Simulation summary

rVV10 predicts that the point defect Hg$_\text{In}$ (site 5 of 5) in Ga$_{3}$In$_{5}$Se$_{7}$Te in P3m1, trigonal (sublattice concentration 1/15) has a calculated energy separation between the highest filled and lowest empty states of 0.000 eV.

hybrid DFT (HSE06) predicts that the point defect Fe$_\text{Zn}$ (next to 4 Se) in SSe$_{2}$Zn$_{3}$ in P31m, trigonal (sublattice concentration 1/18) has a calculated energy separation between the highest filled and lowest empty states of 2.433 eV, a net magnetic moment of the simulation cell (spin only) of 4 Bohr magnetons and a largest single-site spin moment (m$_{max}$) of 3.534 Bohr magnetons.

DD-RSH-CAM gives the point defect La$_\text{Sr}$ in CCsFO$_{3}$Sr in Amm2, orthorhombic (sublattice concentration 1/4) a calculated energy separation between the highest filled and lowest empty states of 0.000 eV.

DD-r²SCANH gives a neutral Ir-on-Ge antisite in half-Heusler NbIrGe in F-43m (48-atom cell) (remark: doubtful) a calculated energy separation between the highest filled and lowest empty states of 0.166 eV.

DFT (PBEsol) predicts that the neutral point defect Va$_\text{Sn}$ (site 5 of 5) in Ge$_{2}$Si$_{9}$Sn$_{5}$ in P1, triclinic (cell size N$_{atoms}$ = 32) has a calculated energy separation between the highest filled and lowest empty states of 0.000 eV.

DFT (r2SCAN) gives the neutral point defect Va$_\text{Sn}$ (site 1 of 2) in Ge$_{2}$Si$_{2}$Sn in Imm2, orthorhombic (cell size N$_{atoms}$ = 30) a calculated energy separation between the highest filled and lowest empty states of 0.000 eV.

r²SCAN0 gives the point defect Ru$_\text{Ti}$ in geikielite (magnesium titanate) in R-3, rhombohedral (sublattice concentration 1/14) a calculated energy separation between the highest filled and lowest empty states of 3.370 eV, a net magnetic moment of the simulation cell (spin only) of 2 Bohr magnetons and a largest single-site spin moment (m$_{max}$) of 1.380 Bohr magnetons.

r²SCAN+rVV10 gives the point defect Fe$_\text{Si}$ in HfPtSi in Pnma, orthorhombic (sublattice concentration 1/8) (remark: doubtful: the moment doesn't fit the electron count, so bands are partly filled on this k-mesh) a calculated energy separation between the highest filled and lowest empty states of 0.000 eV.

BLYP+D3 gives a neutral Sb vacancy (3-fold site) in Sb4Se3 in R-3m (28-atom cell) a calculated energy separation between the highest filled and lowest empty states of 0.000 eV.

DFT (PBEsol) predicts that the point defect Ta$_\text{Ba}$ in barium disilicide in P4$_{3}$32, cubic (12.5% Ta doping) has a calculated energy separation between the highest filled and lowest empty states of 0.000 eV.

DFT (r2SCAN) predicts that the point defect S$_\text{P}$ (site 1 of 3) in As$_{2}$Ga$_{6}$NP$_{3}$ in P1, triclinic (sublattice concentration 1/6) has a calculated energy separation between the highest filled and lowest empty states of 0.000 eV.

DFT (r2SCAN) gives the point defect Li$_\text{Mg}$ in CsKMgPb in P2$_{1}$/m, monoclinic (sublattice concentration 1/8) a calculated energy separation between the highest filled and lowest empty states of 0.000 eV.

HISS predicts that N substituting for O (site 5 of 5) in Lu2Si2O7 in P21/m (1 in 28) has a calculated energy separation between the highest filled and lowest empty states of 3.991 eV, a net magnetic moment of the simulation cell (spin only) of 1 Bohr magnetons and a largest single-site spin moment (m$_{max}$) of 0.602 Bohr magnetons.

AM05 gives Cd$_{3}$S$_{2}$Se in Immm, orthorhombic a calculated energy separation between the highest filled and lowest empty states of 0.000 eV.

hybrid DFT (HSE06) predicts that Ge$_{7}$Si$_{3}$Sn$_{2}$ in Cm, monoclinic has a calculated energy separation between the highest filled and lowest empty states of 0.179 eV.

B1WC predicts that Na substituting for Ga in InGaZnO4 in R3m (1 in 4) has a calculated energy separation between the highest filled and lowest empty states of 0.000 eV, a net magnetic moment of the simulation cell (spin only) of 2 Bohr magnetons and a largest single-site spin moment (m$_{max}$) of 0.243 Bohr magnetons.

DFT (LDA) gives a neutral Au interstitial in Cs2AuBr7 in I4/mmm (30-atom cell) a calculated energy separation between the highest filled and lowest empty states of 0.000 eV.

DFT (PBEsol) gives As$_{5}$Ga$_{3}$In$_{4}$P$_{2}$ in R3m, rhombohedral a calculated energy separation between the highest filled and lowest empty states of 0.000 eV.

hybrid DFT (HSE06) gives the point defect Ge$_\text{As}$ in AsCoO$_{4}$ in Pnc2, orthorhombic (sublattice concentration 1/4) a calculated energy separation between the highest filled and lowest empty states of 1.523 eV, a net magnetic moment of the simulation cell (spin only) of 1 Bohr magnetons and a largest single-site spin moment (m$_{max}$) of 0.787 Bohr magnetons.

MS1 predicts that the neutral point defect In$_\text{As}$ (site 3 of 5) in As$_{5}$GaIn$_{4}$ in Cm, monoclinic (cell size N$_{atoms}$ = 30) has a calculated energy separation between the highest filled and lowest empty states of 0.000 eV.

DFT (PBEsol) gives the point defect P$_\text{S}$ (next to 2 S) in NaS$_{3}$Tl in Cm, monoclinic (sublattice concentration 1/18) a calculated energy separation between the highest filled and lowest empty states of 0.323 eV.

r²SCAN0 predicts that the point defect Bi$_\text{Te}$ (next to 3 Sc) in GeSb$_{2}$Sc$_{2}$Te$_{7}$ in P-3m1, trigonal (sublattice concentration 1/21) has a calculated energy separation between the highest filled and lowest empty states of 0.000 eV.

hybrid DFT (HSE06) gives Te substituting for Ru in Ba3CaRu2O9 in P63/mmc (1 in 4) (remark: not the ground state) a calculated energy separation between the highest filled and lowest empty states of 1.276 eV, a net magnetic moment of the simulation cell (spin only) of 8 Bohr magnetons and a largest single-site spin moment (m$_{max}$) of 1.646 Bohr magnetons.

DFT (r2SCAN) predicts that the point defect Pb$_\text{Ga}$ (site 1 of 2) in AlGa$_{2}$In$_{3}$N$_{6}$ in R3, rhombohedral (sublattice concentration 1/4) has a calculated energy separation between the highest filled and lowest empty states of 0.000 eV.